non-crystalline Si₃N₄ functionalized with NH₂ at 4.3 groups/nm² and NH at 4.3 groups/nm², surface N atom (bonded to H and 2 Si, and to Al of the adsorbate; donating an H bond to N; 1.0 Å below the adsorbate-free surface's top heavy atom) beside intact adsorbed AlCl3, coverage 0.86 per nm²
functional: r2SCAN on r2SCAN+rVV10 geometries
remark: one small patch, and a learned potential made the glass; the surface is metastable, as it has a lower form
Bader charge of N (ground state): -2.06 e
Bader charge of N (with the core hole, counting its charge): -1.66 e